MoCo₇ (space group Pmmm); SevenNet-0 (machine-learned potential); volume 11.4 Å³/atom